Calculated properties

Zn substituting for Al at the Σ3 (112)[1-10] symmetric tilt grain boundary in NiAl with the CsCl structure, solute at the Al site with the most free volume, 1 atom per 0.80 nm² by r2SCAN (remark: not checked against measurements) -> energy change on moving the solute from a substitutional site in bulk NiAl to the segregation site 0.03 eV